First-principles data

formula  symmetry  case  theory  remark  result
monoclinic ZrO$_2$  P2$_1$/c, monoclinic  H–Ta defect pair ($\mathrm{H_{i}}$–$\mathrm{Ta_{Zr}}$), charge -1, C1 symmetry, local vibrational mode: the highest of 3, mainly a stretch of Ta-H  r2SCAN meta-GGA  -  proportion of the vibrational mode's kinetic energy localised on the hydrogen of the defect 0.99
amorphous In-Ga oxide (In:Ga = 1:1)  -  In atom (bonded to 4 O; 3.31 Å from the defect) at an O vacancy with one H 3.4 Å away (charge -1; as H on metal; the missing O was bonded to 3 In and 1 Ga; the metals nearest to the vacant site are In at 1.5 Å, In at 2.0 Å, Ga at 2.2 Å, In at 3.3 Å and Ga at 3.6 Å)  HSE06 on r²SCAN geometries  such values missed their lab check, which had only other elements; a learned potential made the glass; metals trap two of the electrons, and in HSE06 such forms are almost never as stable as charge +1  ¹¹⁵In NQCC (C_Q) 445 MHz
gaseous Nb(tBu)F4  -  name: (tert-butyl)tetrafluoroniobium  B2GP-PLYP-D3(BJ)//ωB97X-D3(BJ)  not checked against measurements; the ion is at best metastable  adiabatic ionisation energy 8.72 eV
V$_2$N  P-31m, trigonal  vacancy-assisted In migration, on V's site, paired with a vacancy of V  optB86b-vdW on r²SCAN geometries  not checked against measurements; the host rearranges differently round the pair and the lone vacancy  E$_b$(solute–vacancy), with E$_b$ > 0 for attraction 0.92 eV